Calculated properties

With RPBE-D3//r2SCAN+rVV10, we obtain for GaEt3 adsorbed on amorphous SiO2 with 4.1 OH per nm² (intact molecule, surface coverage 0.69 nm^-2) (remark: the same calculation in r2SCAN+rVV10 missed its lab check; one small patch, and a learned potential made the glass; the surface is metastable, as it has a lower form) an adsorption energy (negative if bound) of -0.79 eV.